Calculated properties

crystal  symmetry  method  result
Na₂Y₃(TeO₃)₄Cl₃  C2/c  r²SCAN  mean Bader basin volume (Na) 9.1 Å³; mean Bader basin volume (Y) 12.2 Å³; mean Bader basin volume (Te) 18.5 Å³; mean Bader basin volume (Cl) 31.0 Å³; mean Bader basin volume (O) 14.5 Å³
La3PdO  Pnma  r²SCAN  mean Bader basin volume (La) 25.8 Å³; mean Bader basin volume (Pd) 32.3 Å³; mean Bader basin volume (O) 13.8 Å³
CuAl2-type Ta₂Ni  -  r²SCAN  mean Bader basin volume (Ta) 16.1 Å³; mean Bader basin volume (Ni) 14.2 Å³
CaLa4Si3O13  P63  r²SCAN  mean Bader basin volume (Ca) 11.8 Å³; mean Bader basin volume (La) 18.3 Å³; mean Bader basin volume (Si) 2.8 Å³; mean Bader basin volume (O) 15.0 Å³
La₂Zr₃Ge₄  P2₁/c  r²SCAN  mean Bader basin volume (La) 22.7 Å³; mean Bader basin volume (Zr) 17.1 Å³; mean Bader basin volume (Ge) 26.6 Å³
K₂CuTaSe₄  Fddd  r²SCAN+rVV10  mean Bader basin volume (K) 22.6 Å³; mean Bader basin volume (Cu) 15.0 Å³; mean Bader basin volume (Ta) 15.6 Å³; mean Bader basin volume (Se) 38.0 Å³
BaO₂  Pnma  r²SCAN  mean Bader basin volume (Ba) 22.9 Å³; mean Bader basin volume (O) 13.6 Å³
CuSeO3  P-1  r²SCAN+U  mean Bader basin volume (Cu) 10.1 Å³; mean Bader basin volume (Se) 16.2 Å³; mean Bader basin volume (O) 13.6 Å³
LaFeGe₃  Cmmm  r²SCAN  mean Bader basin volume (La) 22.0 Å³; mean Bader basin volume (Fe) 14.1 Å³; mean Bader basin volume (Ge) 21.7 Å³
Rb₂MnHf₂Se₆  C2/m  r²SCAN+rVV10  mean Bader basin volume (Rb) 28.3 Å³; mean Bader basin volume (Mn) 12.6 Å³; mean Bader basin volume (Hf) 13.2 Å³; mean Bader basin volume (Se) 34.6 Å³
EuMoF₆  R-3  r²SCAN+U  mean Bader basin volume (Eu) 16.4 Å³; mean Bader basin volume (Mo) 12.2 Å³; mean Bader basin volume (F) 17.1 Å³
Ti₆CP₂  C2/m  r²SCAN  mean Bader basin volume (Ti) 11.9 Å³; mean Bader basin volume (C) 13.2 Å³; mean Bader basin volume (P) 20.9 Å³
NaAg3O2  Ibam  r²SCAN  mean Bader basin volume (Na) 7.9 Å³; mean Bader basin volume (Ag) 20.3 Å³; mean Bader basin volume (O) 13.1 Å³
Ca₃Pt₃CuAs₄  Pmmm  r²SCAN  mean Bader basin volume (Ca) 13.3 Å³; mean Bader basin volume (Pt) 25.3 Å³; mean Bader basin volume (Cu) 13.4 Å³; mean Bader basin volume (As) 21.7 Å³
BaFe₂(P₂O₇)F₂  Pmmn  r²SCAN+U  mean Bader basin volume (Ba) 24.4 Å³; mean Bader basin volume (Fe) 10.3 Å³; mean Bader basin volume (P) 2.8 Å³; mean Bader basin volume (O) 15.1 Å³; mean Bader basin volume (F) 15.5 Å³
BaCa3  Pm-3m  r²SCAN  mean Bader basin volume (Ba) 42.7 Å³; mean Bader basin volume (Ca) 50.5 Å³
La2CoRu2  Immm  r²SCAN  mean Bader basin volume (La) 21.9 Å³; mean Bader basin volume (Co) 16.3 Å³; mean Bader basin volume (Ru) 22.6 Å³
Ti6IrZn  Amm2  r²SCAN  mean Bader basin volume (Ti) 13.3 Å³; mean Bader basin volume (Ir) 29.0 Å³; mean Bader basin volume (Zn) 20.3 Å³
Y₆C₃OS₂  C2/m  r²SCAN  mean Bader basin volume (Y) 14.2 Å³; mean Bader basin volume (C) 20.4 Å³; mean Bader basin volume (O) 17.7 Å³; mean Bader basin volume (S) 25.5 Å³
AgSbSe₂  C2/c  r²SCAN+rVV10  mean Bader basin volume (Ag) 20.5 Å³; mean Bader basin volume (Sb) 23.9 Å³; mean Bader basin volume (Se) 27.1 Å³
C₆H₃KN₈O₉  P-1  r²SCAN+rVV10  mean Bader basin volume (K) 19.6 Å³; mean Bader basin volume (C) 7.9 Å³; mean Bader basin volume (O) 15.8 Å³; mean Bader basin volume (N) 9.9 Å³; mean Bader basin volume (H) 2.2 Å³
Ca2AlNbO6  C2/m  r²SCAN  mean Bader basin volume (Ca) 11.5 Å³; mean Bader basin volume (Al) 3.1 Å³; mean Bader basin volume (Nb) 8.6 Å³; mean Bader basin volume (O) 12.7 Å³
C7H14N4O3  P-1  r²SCAN+rVV10  mean Bader basin volume (C) 7.7 Å³; mean Bader basin volume (H) 4.3 Å³; mean Bader basin volume (O) 17.1 Å³; mean Bader basin volume (N) 15.2 Å³
La5ScMg4  P4/mmm  r²SCAN  mean Bader basin volume (La) 32.9 Å³; mean Bader basin volume (Sc) 32.8 Å³; mean Bader basin volume (Mg) 29.6 Å³
BaAs₂  Pc  r²SCAN+rVV10  mean Bader basin volume (Ba) 27.8 Å³; mean Bader basin volume (As) 30.2 Å³
Y₆BiAs₄  Cmcm  r²SCAN+rVV10  mean Bader basin volume (Y) 18.0 Å³; mean Bader basin volume (Bi) 47.3 Å³; mean Bader basin volume (As) 33.9 Å³
Ba₂Ag₄SnSb₃  P-4m2  r²SCAN+rVV10  mean Bader basin volume (Ba) 27.6 Å³; mean Bader basin volume (Ag) 22.7 Å³; mean Bader basin volume (Sn) 27.6 Å³; mean Bader basin volume (Sb) 31.0 Å³
Y₄MgAg₅  P4/mmm  r²SCAN  mean Bader basin volume (Y) 17.0 Å³; mean Bader basin volume (Mg) 7.4 Å³; mean Bader basin volume (Ag) 30.5 Å³
Co₃SnN  Fd-3m  r²SCAN  mean Bader basin volume (Co) 11.2 Å³; mean Bader basin volume (Sn) 20.4 Å³; mean Bader basin volume (N) 7.9 Å³
ScMgAu₂  Fm-3m  r²SCAN  mean Bader basin volume (Sc) 10.7 Å³; mean Bader basin volume (Mg) 5.9 Å³; mean Bader basin volume (Au) 28.5 Å³
FeCo₅Ni₁₂  Cmmm  r²SCAN  mean Bader basin volume (Fe) 10.1 Å³; mean Bader basin volume (Co) 10.4 Å³; mean Bader basin volume (Ni) 10.8 Å³
Rb₂CoO₃  Cmce  r²SCAN+U  mean Bader basin volume (Rb) 25.9 Å³; mean Bader basin volume (Co) 9.2 Å³; mean Bader basin volume (O) 17.6 Å³